Computed values

r2SCAN predicts that ZrIr2Pd [P4/mmm] has a resistivity ρ at 300 K of 11.6 μΩ cm.
r2SCAN predicts that tetragonal TaCuAl [I4mm, #107] has a resistivity ρ at 300 K of 16.0 μΩ cm.